| crystal | space group | theory | heat of formation [eV/atom] |
|---|---|---|---|
| Ho$_2$O$_2$(CN$_2$) | P$\bar{3}$m1 | r2SCAN meta-GGA | -2.4 |
| CsPb$_7$ | R$\bar{3}$m | GGA-PBEsol | 0.0 |
| BaPd3P | P4/nmm | r2SCAN meta-GGA | -0.8 |
| Ra$_2$TiO$_4$ | Pna2$_1$ | r2SCAN meta-GGA | -3.2 |
| SrCu$_4$Sb$_2$ | R$\bar{3}$m | r2SCAN meta-GGA | -0.3 |
| Cs$_2$CdPb$_4$ | Imm2 | r²SCAN+rVV10 | -0.2 |
| BiHF$_6$ | P$\bar{1}$ | r²SCAN+rVV10 | -1.9 |
| Be(NH$_2$)$_2$ | I$\bar{4}$2d | optB86b-vdW | -0.6 |